DFT results

DFT (PBEsol) predicts that ReB (Pnma) (remark: without LO-TO splitting) has a highest optical phonon frequency at Γ of 729 cm⁻¹.